r2SCAN predicts that Sc4RhCu2Sn (space group R-3m) has a formation energy of -0.58 eV/atom. r2SCAN predicts that ordered Cs0.5K0.5InF3 (space group R3) ((10-10) biaxial strain, ε = +2.4%) has a calculated band-gap energy of 3.45 eV.